Calculated properties

compound; symmetry; method; result
hexagonal GST-225; No. 164; r2SCAN+D4; "fraction of incident solar radiation absorbed by a flat surface 35 %; negative of the ratio of the real to the imaginary part of the permittivity at 633 nm 0.00; R(633 nm) 67 %; polarised reflectance contrast ΔR at 633 nm 1 points"
Mg2TiH6; No. 164; r²SCAN; "fraction of incident solar radiation absorbed by a flat surface 68 %; daylight transmittance at a film thickness of 200 nm 1 %; negative of the ratio of the real to the imaginary part of the permittivity at 555 nm 0.00; R(555 nm) 27 %"
B2 CoGa; -; r²SCAN; "fraction of incident solar radiation absorbed by a flat surface 48 %; daylight transmittance at a film thickness of 10 nm 30 %; negative of the ratio of the real to the imaginary part of the permittivity at 555 nm 0.00; R(555 nm) 47 %"
AlTa7N8; No. 225; r²SCAN; "fraction of incident solar radiation absorbed by a flat surface 18 %; daylight transmittance at a film thickness of 10 nm 27 %; negative of the ratio of the real to the imaginary part of the permittivity at 800 nm 1.61; R(800 nm) 86 %; polarised reflectance contrast ΔR at 800 nm 0 points"
LaCu3O4; No. 223; r²SCAN; "fraction of incident solar radiation absorbed by a flat surface 75 %; daylight transmittance at a film thickness of 10 nm 74 %; negative of the ratio of the real to the imaginary part of the permittivity at 633 nm 0.00; R(633 nm) 14 %; imaginary part of the interband dielectric function averaged over 800–2500 nm 8.5; mean absorption cross section per unit volume of a small sphere in water at wavelengths from 700 to 1350 nm 12.8 μm² per μm³"
BaLaVMoO6; No. 216; r²SCAN; "fraction of incident solar radiation absorbed by a flat surface 65 %; daylight transmittance at a film thickness of 200 nm 1 %; negative of the ratio of the real to the imaginary part of the permittivity at 555 nm 0.00; R(555 nm) 20 %"
MnPtGa; F-43m; r²SCAN; "fraction of incident solar radiation absorbed by a flat surface 39 %; daylight transmittance at a film thickness of 10 nm 29 %; negative of the ratio of the real to the imaginary part of the permittivity at 633 nm 0.13; R(633 nm) 53 %"